Simulation summary

Fe₂ZnAl (space group I4̄m2, #119) | GGA-PBEsol (remark: without LO-TO splitting) | top optical phonon: 336 cm-1
Sc₅ZrN₆ (space group C2/m, #12) | GGA-PBEsol (remark: without LO-TO splitting) | top optical phonon: 632 cm-1
IrCo₃Ni (space group R3m, #160) | r2SCAN meta-GGA (remark: without LO-TO splitting) | top optical phonon: 281 cm-1
Rh₃CuGa₄ (space group I4/mmm, #139) | r2SCAN meta-GGA (remark: without LO-TO splitting) | top optical phonon: 254 cm-1
FrTlCl₃ (space group Fm3̄m, #225) | GGA-PBEsol (remark: without LO-TO splitting) | top optical phonon: 223 cm-1
AcFBrI (space group R3m, #160) | rVV10 (remark: without LO-TO splitting) | top optical phonon: 268 cm-1
CdCoOS (space group P4/nmm) | r2SCAN meta-GGA (remark: doubtful; without LO-TO splitting) | top optical phonon: 640 cm-1
Ba₈ZnGa₂ (space group C2/m, #12) | GGA-PBEsol (remark: without LO-TO splitting) | top optical phonon: 111 cm-1